* ScGaCO (R$\bar{3}$m, rhombohedral): r2SCAN-L (remark: doubtful: it includes the strain energy of another functional's geometry) formation energy per atom -1.5 eV atom⁻¹
* RbGaC$_2$O$_6$ (R$\bar{3}$, rhombohedral): LDA formation energy per atom -1.9 eV atom⁻¹
* Y6BiO12 (R-3): LDA formation energy per atom -3.4 eV atom⁻¹
* CoRh7 (Fm-3m): PET-OMat-S (machine-learned potential) (remark: not the ground state) formation energy per atom 0.0 eV atom⁻¹
* LaZrCo2 (P4/mmm): MACE-MPA-0 (machine-learned potential) formation energy per atom -0.1 eV atom⁻¹
* InBrI2 (Cm): rVV10 formation energy per atom -0.9 eV atom⁻¹
* GaAsSiSe (P3m1): HSE06+D3(BJ) formation energy per atom -0.4 eV atom⁻¹
* LiAuF$_4$ (I4/mcm, tetragonal): LDA formation energy per atom -1.9 eV atom⁻¹
* ReVB$_2$ (Amm2, orthorhombic): AM05 formation energy per atom -0.6 eV atom⁻¹
* ordered Cd$_{0.5}$Hg$_{0.5}$Sn$_{0.5}$Si$_{0.5}$Bi$_2$ (I$\bar{4}$, tetragonal): MACE-MPA-0 (machine-learned potential) formation energy per atom 0.2 eV atom⁻¹
* Nb2MoAu (Fm-3m): MACE-MPA-0 (machine-learned potential) formation energy per atom 0.1 eV atom⁻¹
* TaW$_2$Ru (F$\bar{4}$3m, cubic): PET-OMAD-S (machine-learned potential) formation energy per atom -0.1 eV atom⁻¹
* AgBS$_2$ (C2/c, monoclinic): rVV10 formation energy per atom -0.3 eV atom⁻¹
* SrPdTe (P$\bar{6}$m2, hexagonal): vdW-DF3-opt1 formation energy per atom -1.2 eV atom⁻¹
* GaAlS$_3$ (Cc, monoclinic): PET-OMat-S (machine-learned potential) formation energy per atom -0.9 eV atom⁻¹
* LuCuO$_2$ (R$\bar{3}$m, rhombohedral): MACE-MPA-0 (machine-learned potential) formation energy per atom -2.6 eV atom⁻¹
* Ga5PBi3Sb (R3m): r2SCAN+SOC formation energy per atom -0.1 eV atom⁻¹
* ordered Sr$_{2.5}$Ca$_{0.5}$GeO (I4/mmm, tetragonal): MACE-MPA-0 (machine-learned potential) formation energy per atom -1.5 eV atom⁻¹
* K$_3$AgCl$_4$ (Cmmm, orthorhombic): MACE-MPA-0 (machine-learned potential) (remark: doubtful: it relaxed to a cell whose proportions differ from the given one's by over 8%) formation energy per atom -1.7 eV atom⁻¹
* Zr$_3$S$_2$Se$_4$ (P$\bar{3}$m1, trigonal): LDA (remark: doubtful: it includes the strain energy of another functional's geometry) formation energy per atom -1.4 eV atom⁻¹
* TiHfSb (I4/mmm, tetragonal): r2SCAN formation energy per atom -0.4 eV atom⁻¹
* Rb$_2$P$_5$N (Fmmm, orthorhombic): LDA formation energy per atom 0.0 eV atom⁻¹
* MgCdSi2Sb4 (I-4): mBEEF formation energy per atom 0.0 eV atom⁻¹
* Ba2SrCa (Cmm2): vdW-DF3-opt1 formation energy per atom 0.0 eV atom⁻¹